DFT results

Compound, Symmetry, Theory, Result
niobium iron boride Nb₂FeB₂, #127, r²SCAN, field gradient Vzz (B) 0.19 ×10²¹ V/m²; field gradient's asymmetry (B) 0.52; quadrupole coupling size (B) 0.188 MHz; highest NQR line (B) 0.098 MHz
ScPuS3, Pnma, r²SCAN, site moments (Pu) 4.72 μB
Mg-W-Pt compound Mg₂WPt₉, #123, r²SCAN, states at the Fermi level per eV per atom of its element (W 5d) 0.61; states at the Fermi level per eV per atom of its element (Pt 5d) 0.65
titanium tungsten silicide TiW₂Si₆, #21, r²SCAN, mean Bader basin volume (Ti) 9.2 Å³; mean Bader basin volume (W) 15.4 Å³; mean Bader basin volume (Si) 13.6 Å³
CrYbPoO₆, #163, r²SCAN, field gradient Vzz (Cr) -0.43 ×10²¹ V/m²; field gradient's asymmetry (Cr) 0.98; quadrupole coupling size (Cr) 1.56 MHz; highest NQR line (Cr) 0.895 MHz; field gradient Vzz (Po) 10.9 ×10²¹ V/m²; field gradient's asymmetry (Po) 0.41
Y-Ni-Pt-Ga compound Y₂NiPtGa₄, #38, r²SCAN, plasma frequency 3.99 eV; rms Fermi velocity 5.45 ×10⁵ m/s; resistivity times mean free path 17.9 ×10⁻¹⁶ Ω m²; lowest plasma frequency 3.06 eV; highest plasma frequency 4.89 eV; resistivity times mean free path along best axis 12.0 ×10⁻¹⁶ Ω m²
barium calcium magnesium phosphide BaCaMgP₂, #36, r2SCAN with spin–orbit coupling, valence spin splitting 0.00 meV; valence spin splitting coefficient α 0.09 eV Å; conduction spin splitting 0.00 meV
Nb-Ga compound NbGa, #63, r²SCAN, mean Bader basin volume (Nb) 16.2 Å³; mean Bader basin volume (Ga) 16.7 Å³